First-principles data

## rhombohedral ZrMoN<sub>2</sub> in No. 166, applied [0001]–[11-20] shear of +6.75%
PBE results
average DOS within approximately ±0.2 eV of the Fermi level: 0.555 states/eV per atom
E<sub>strain</sub>: 29.96 meV/atom
stress in shear: 12.65 GPa

## monoclinic CaLuAl4Ge4 (calcium lutetium aluminum germanide) in P2/m, no. 10
WC results
average DOS within approximately ±0.2 eV of the Fermi level: 0.203 states/eV per atom

## monoclinic ordered Si<sub>0.5</sub>Ge<sub>0.125</sub>Sn<sub>0.375</sub> in No. 3, applied [001]–[010] shear of +2.25%
PBE results
average DOS within approximately ±0.2 eV of the Fermi level: 0.034 states/eV per atom

## orthorhombic PtNiGe<sub>2</sub> in No. 31, uniaxially strained by -3% along [010], zero transverse strain
PBEsol results
average DOS within approximately ±0.2 eV of the Fermi level: 0.327 states/eV per atom
E<sub>strain</sub>: 11.31 meV/atom
σ (uniaxial, tension positive): -7.904 GPa